{"formula": "a shorted capacitor of polar (Pca21) Hf0.5Zr0.5O2 (001) between O-ended IrO2(100) electrodes", "case": "8 cation planes thick, ordered alloy, rutile IrO2 strained to fit the film, abrupt single-domain model, polarization counted from cubic fluorite, with 1 O removed for each outermost cation at its top interface, polarized toward the top interface", "xc": "HSE06 band edges on the r²SCAN+rVV10 line-up", "remark": "this method missed its lab check; some inner layers became tetragonal or distorted; an electrode reconstructed", "electron barrier height for polarization directed away from the interface [eV]": 4.04, "n-type SBH (polarization into the interface) [eV]": 2.09, "depth of the valence-band maximum below the electrode Fermi level (P away from the interface) [eV]": 1.73, "Φp (P pointing toward the interface) [eV]": 3.67}
{"formula": "short-circuited Pt(111)/Hf0.5Zr0.5O2(111)/Pt(111) capacitor with the film in the ferroelectric Pca2_1 phase", "case": "6 cation planes thick, ordered alloy, fcc Pt strained to fit the film, abrupt single-domain model, polarization counted from cubic fluorite, with W in place of all the outermost cations and 1 O added for each outermost cation at its top interface, polarized away from the top interface", "xc": "TASK on r²SCAN+rVV10 geometries", "remark": "the same calculation in HSE06 missed its lab check; an electrode reconstructed; sensitive to spin; the film became distorted at an interface", "electron barrier height for polarization directed away from the interface [eV]": 2.65, "n-type SBH (polarization into the interface) [eV]": 2.80, "depth of the valence-band maximum below the electrode Fermi level (P away from the interface) [eV]": 2.66, "Φp (P pointing toward the interface) [eV]": 2.50}
{"formula": "wurtzite Al0.67Sc0.33N(0001) capacitor with short-circuited Mo(110) electrodes", "case": "8 cation planes thick, ordered alloy with zigzag chains of the rarer cation, bcc Mo strained to fit the film, single domain, with Mg in place of all the outermost cations at its top interface, polarized toward the top interface", "xc": "PBEsol on r²SCAN+rVV10 geometries", "remark": "the same calculation in HSE06 missed its lab check; an interface reacted", "electron barrier height for polarization directed away from the interface [eV]": 0.59, "n-type SBH (polarization into the interface) [eV]": 0.78, "depth of the valence-band maximum below the electrode Fermi level (P away from the interface) [eV]": 2.11, "Φp (P pointing toward the interface) [eV]": 1.92}
{"formula": "shorted capacitor of polar (Pca21) Hf0.5Zr0.5O2 (001) on Ti-ended TiN(111) and under RuAl(110)", "case": "8 cation planes thick, ordered alloy, rock-salt TiN and CsCl-type RuAl strained to fit the film, abrupt single-domain model, polarization counted from cubic fluorite, polarized toward the top interface", "xc": "PBEsol with a finer k-mesh on r²SCAN+rVV10 geometries", "remark": "the same calculation in HSE06 missed its lab check", "electron barrier height for polarization directed away from the interface [eV]": 0.83, "n-type SBH (polarization into the interface) [eV]": 1.61, "depth of the valence-band maximum below the electrode Fermi level (P away from the interface) [eV]": 3.24, "Φp (P pointing toward the interface) [eV]": 2.46}
{"formula": "short-circuited Ir(111)/Hf0.5Zr0.5O2(111)/Ir(111) capacitor with the film in the ferroelectric Pca2_1 phase", "case": "6 cation planes thick, ordered alloy, fcc Ir strained to fit the film, abrupt single-domain model, polarization counted from cubic fluorite, with 1/2 O removed for each outermost cation at its top interface, polarized away from the top interface", "xc": "r²SCAN+rVV10", "remark": "the same calculation in HSE06 missed its lab check", "electron barrier height for polarization directed away from the interface [eV]": 1.99, "n-type SBH (polarization into the interface) [eV]": 2.27, "depth of the valence-band maximum below the electrode Fermi level (P away from the interface) [eV]": 2.58, "Φp (P pointing toward the interface) [eV]": 2.30}
{"formula": "short-circuited Mo(110)/ZrO2(001)/Mo(110) capacitor with a polar Pca2_1 film", "case": "8 cation planes thick, bcc Mo strained to fit the film, abrupt single-domain model, polarization counted from cubic fluorite, with 1/2 H added for each outermost cation at its top interface, polarized away from the top interface", "xc": "LDA on r²SCAN+rVV10 geometries", "remark": "the same calculation in HSE06 missed its lab check", "electron barrier height for polarization directed away from the interface [eV]": 1.27, "n-type SBH (polarization into the interface) [eV]": 1.13, "depth of the valence-band maximum below the electrode Fermi level (P away from the interface) [eV]": 2.53, "Φp (P pointing toward the interface) [eV]": 2.67}
{"formula": "shorted capacitor of tetragonal (P4mm) BaTiO3 (001) between Ru(0001) electrodes", "case": "11 cation planes thick, ending in TiO2, hcp Ru strained to fit the film, abrupt single-domain model", "xc": "TASK on r²SCAN+rVV10 geometries", "remark": "the same calculation in HSE06 missed its lab check; carriers spilled into the film in r2SCAN+rVV10, so barriers and fields reflect a pinned band edge, not the interface", "electron barrier height for polarization directed away from the interface [eV]": 0.10, "n-type SBH (polarization into the interface) [eV]": -0.27, "depth of the valence-band maximum below the electrode Fermi level (P away from the interface) [eV]": 2.49, "Φp (P pointing toward the interface) [eV]": 2.87}